Ti in place of Al at the Σ = 7 (321) symmetric tilt grain boundary (tilt axis [-111]) in CsCl-type RuAl, solute swapped for an Al atom 2.8 Å from the plane of the boundary, one per 1.00 nm² of boundary area | r²SCAN (remark: not checked against measurements) | ΔE_seg from a substitutional site in bulk RuAl (negative = attractive): 0.07 eV
Co-for-Ru substitution at the metastable form of the commensurate interface of RuAl(110) with O-terminated low-quartz SiO2(0001), substitutional solute on the Ru sublattice at 0.7 Å from the interfacial plane, 1.26 nm² per solute, 10:6 supercell matching, rotation 0°, in-plane strain in SiO2 of 1.1% and -1% | r²SCAN (remark: not checked against measurements; an idealized interface, with no sites tried inside the SiO2; the partner has distorted; the clean interface may be only metastable; the host has moments that may be an artifact; the interface was relaxed in a higher electronic state) | ΔE_seg from a substitutional site in bulk RuAl (negative = attractive): -0.47 eV